DFT results

When rhombohedral Fe6MnCo2 [R-3, No. 148] is calculated with r2SCAN, the energy of mixing from Fe2Co and Fe2Mn in the P-3m1 structure is -46.10 meV/atom, the Poisson's ratio (Hill average) is 0.280, the longitudinal speed of sound in a polycrystal is 5.872 km/s, the transverse speed of sound in a polycrystal is 3.247 km/s and the elastic Debye temperature is 473.2 K.